HSE06, as a correction to r2SCAN+rVV10 run on C2MgO6Tl2 in No. 166, (0001)-oriented surface (remark: the crystal distorts in a learned potential) finished: ionisation energy (IE) of the most stable crystal face calculated with HSE06 = 5.83 eV, HSE06 electron affinity = 1.12 eV
DFT-r2SCAN run on AgCa2Ge2 in No. 12 finished: G = 37 GPa, elastic modulus (E) = 92 GPa
DFT-r2SCAN run on AsN3Zn2 in No. 36 finished: density ρ = 5.97 g/cm^3, energy above the convex hull of competing phases = 3 meV atom⁻¹, energy of cohesion = 3.46 eV per atom
DFT-r2SCAN run on F48Ga7MnTa8 in No. 1 finished: cell volume per atom = 16 Å3/atom